{"compound": "YCr2Si2", "space_group": "I4/mmm", "system": "-1% biaxial strain in the (001) plane", "method": "DFT-PBEsol", "strain normal to the (001) plane [%]": 0.639}
{"compound": "tetragonal Pd3CuSr2P4", "space_group": "P-4m2, No. 115", "system": "-3% biaxial strain in the (001) plane", "method": "DFT-r2SCAN", "strain normal to the (001) plane [%]": 3.471}
{"compound": "tetragonal AlAu5", "space_group": "P4/mmm, No. 123", "system": "-0.8% biaxial strain in the (001) plane", "method": "DFT-r2SCAN", "strain normal to the (001) plane [%]": 0.930}
{"compound": "tetragonal Co4TaSc3", "space_group": "P4/mmm, No. 123", "system": "+1% biaxial strain in the (001) plane", "method": "DFT-r2SCAN", "strain normal to the (001) plane [%]": -1.079}
{"compound": "tetragonal Zn4RbAs3", "space_group": "P4/mmm, No. 123", "system": "-0.5% biaxial strain in the (001) plane", "method": "DFT-PBEsol", "strain normal to the (001) plane [%]": 0.355}
{"compound": "tetragonal Cr5B3", "space_group": "I4/mcm, No. 140", "system": "-0.75% biaxial strain in the (001) plane", "method": "DFT-r2SCAN", "strain normal to the (001) plane [%]": 0.499}
{"compound": "Pb6CdS7", "space_group": "I4/mmm", "system": "+0.5% biaxial strain in the (001) plane", "method": "DFT-r2SCAN", "strain normal to the (001) plane [%]": -0.127}
{"compound": "tetragonal ordered Ta4CoAl0.5Ga0.5", "space_group": "P422, No. 89", "system": "-3% biaxial strain in the (001) plane", "method": "DFT-r2SCAN", "strain normal to the (001) plane [%]": 1.965}
{"compound": "tetragonal NbGdO4", "space_group": "I4_1/a, No. 88", "system": "-1.2% biaxial strain in the (001) plane", "method": "DFT-PBEsol", "strain normal to the (001) plane [%]": 0.886}
{"compound": "tetragonal Ga5CoY", "space_group": "P4/mmm, No. 123", "system": "+1.5% biaxial strain in the (001) plane", "method": "DFT-r2SCAN", "strain normal to the (001) plane [%]": -0.870}
{"compound": "tetragonal In3Ir4Fe", "space_group": "P4/mmm, No. 123", "system": "-1.2% biaxial strain in the (001) plane", "method": "DFT-PBEsol", "strain normal to the (001) plane [%]": 1.648}
{"compound": "tetragonal ordered Hf0.5Zr0.5O2", "space_group": "I4_1/a, No. 88", "system": "-0.5% biaxial strain in the (001) plane", "method": "DFT-PBEsol", "strain normal to the (001) plane [%]": 0.219}
{"compound": "tetragonal Mn2CaP2", "space_group": "I4/mmm, No. 139", "system": "-1% biaxial strain in the (001) plane", "method": "DFT-PBEsol", "strain normal to the (001) plane [%]": 1.196}
{"compound": "tetragonal Fe2B", "space_group": "I4/mcm, No. 140", "system": "-2.4% biaxial strain in the (001) plane", "method": "DFT-PBEsol", "strain normal to the (001) plane [%]": 1.725}
{"compound": "tetragonal InHg2LiSe2S2", "space_group": "P-4, No. 81", "system": "+2% biaxial strain in the (001) plane", "method": "DFT-r2SCAN", "strain normal to the (001) plane [%]": -2.838}
{"compound": "tetragonal Al2In4Sb3As3", "space_group": "P-4m2, No. 115", "system": "-1.2% biaxial strain in the (001) plane", "method": "DFT-r2SCAN", "strain normal to the (001) plane [%]": 1.225}
{"compound": "tetragonal CoLaGe", "space_group": "P4/nmm, No. 129", "system": "-1.5% biaxial strain in the (001) plane", "method": "DFT-PBEsol", "strain normal to the (001) plane [%]": 1.880}
{"compound": "layered perovskite TiSr2O4", "system": "+1.5% biaxial strain in the (001) plane", "method": "DFT-PBEsol", "strain normal to the (001) plane [%]": -0.968}
{"compound": "tetragonal Ni3RuY4", "space_group": "I4/mmm, No. 139", "system": "+0.75% biaxial strain in the (001) plane", "method": "DFT-r2SCAN", "strain normal to the (001) plane [%]": -0.649}
{"compound": "MnCuCo4Sn2", "space_group": "P4/mmm", "system": "+1.5% biaxial strain in the (001) plane", "method": "DFT-PBEsol", "strain normal to the (001) plane [%]": -2.601}
{"compound": "tetragonal Cu4MnS5", "space_group": "I-4, No. 82", "system": "-2% biaxial strain in the (001) plane", "method": "DFT-PBEsol", "strain normal to the (001) plane [%]": 2.906}
{"compound": "tetragonal AuCuK2Cl6", "space_group": "I4/mmm, No. 139", "system": "+1% biaxial strain in the (001) plane", "method": "DFT-HSE06", "strain normal to the (001) plane [%]": -0.445}
{"compound": "tetragonal Zn4Pd3Mn", "space_group": "P4/mmm, No. 123", "system": "+1% biaxial strain in the (001) plane", "method": "DFT-PBEsol", "strain normal to the (001) plane [%]": -1.294}
{"compound": "BaLaMn2S5", "space_group": "P4/mmm", "system": "+0.75% biaxial strain in the (001) plane", "method": "DFT-PBEsol", "strain normal to the (001) plane [%]": -0.412}
{"compound": "tetragonal CdCu2GeTe4", "space_group": "I-4, No. 82", "system": "-1.5% biaxial strain in the (001) plane", "method": "DFT-r2SCAN", "strain normal to the (001) plane [%]": 1.757}
{"compound": "tetragonal Zr4N5", "space_group": "I4/m, No. 87", "system": "+0.8% biaxial strain in the (001) plane", "method": "DFT-r2SCAN", "strain normal to the (001) plane [%]": -0.624}
{"compound": "tetragonal ordered Ta0.625Nb0.375", "space_group": "P4/mmm, No. 123", "system": "+0.75% biaxial strain in the (001) plane", "method": "DFT-r2SCAN", "strain normal to the (001) plane [%]": -0.794}
{"compound": "tetragonal Ga5IrZr", "space_group": "P4/mmm, No. 123", "system": "-2% biaxial strain in the (001) plane", "method": "DFT-r2SCAN", "strain normal to the (001) plane [%]": 1.757}
{"compound": "tetragonal Ag5MgSr", "space_group": "I-4m2, No. 119", "system": "-1% biaxial strain in the (001) plane", "method": "DFT-r2SCAN", "strain normal to the (001) plane [%]": 0.781}
{"compound": "tetragonal Ga2Se2Te", "space_group": "I4_1md, No. 109", "system": "+1.5% biaxial strain in the (001) plane", "method": "DFT-HSE06", "strain normal to the (001) plane [%]": -0.791}
{"compound": "tetragonal Tl2SeCl4Br2", "space_group": "I4/mmm, No. 139", "system": "-1.5% biaxial strain in the (001) plane", "method": "DFT-HSE06", "strain normal to the (001) plane [%]": 1.410}
{"compound": "NbO2", "space_group": "I41/amd", "system": "+3% biaxial strain in the (001) plane", "method": "DFT-r2SCAN", "strain normal to the (001) plane [%]": -0.982}